{"compound": "GeSb2Zr6", "space_group": "P31m, no. 157", "system": "neutral vacancy on the Sb sublattice, 27-atom cell", "method": "HSE06", "density of states within about 0.4 eV of the Fermi level [states/eV per atom]": 0.459}
{"compound": "Ti2Rh", "space_group": "I4/mmm", "method": "HSEsol", "density of states within about 0.4 eV of the Fermi level [states/eV per atom]": 0.341}
{"compound": "FeMg2O4", "space_group": "I4_1/amd, no. 141", "method": "optB86b-vdW", "density of states within about 0.4 eV of the Fermi level [states/eV per atom]": 0.399, "spin polarisation near the Fermi level [%]": 99.63, "largest spin moment on one atom [μB]": 3.169}
{"compound": "AlGa3Ir4", "space_group": "P4/mmm, no. 123", "system": "neutral Al-on-Ga antisite (site 1 of 2), 32-atom cell", "method": "PBEsol", "density of states within about 0.4 eV of the Fermi level [states/eV per atom]": 0.316}
{"compound": "FeNiSi2Zr", "space_group": "I-4m2, no. 119", "system": "neutral vacancy on the Fe sublattice, 25-atom cell", "method": "rev-vdW-DF2", "density of states within about 0.4 eV of the Fermi level [states/eV per atom]": 0.576}
{"compound": "VIr3", "space_group": "Pm-3m", "system": "Zr substituting for V, 25% Zr", "method": "rVV10", "density of states within about 0.4 eV of the Fermi level [states/eV per atom]": 0.632}
{"compound": "α′-Ag3In", "space_group": "Pm-3m, no. 221", "system": "substitutional Cu impurity at the In site, 1 in 8", "method": "HSE06", "density of states within about 0.4 eV of the Fermi level [states/eV per atom]": 0.252}
{"compound": "As3SSc4", "space_group": "Cmmm, no. 65", "system": "neutral As self-interstitial, 32-atom cell", "method": "PBEsol", "density of states within about 0.4 eV of the Fermi level [states/eV per atom]": 0.248}